* TiBaO₃ (C2/m): r2SCAN hole mass (along b) 2.4 m_e, hole mass (along a) 2.5 m_e, hole mass (normal to the ab plane) 18 m_e
* PmPr₂K₃O₆ (C2/m): r2SCAN hole mass (at 2° from a) 2.5 m_e, hole mass (along b) 2.6 m_e, hole mass (at 2° from the normal to the ab plane) 9.0 m_e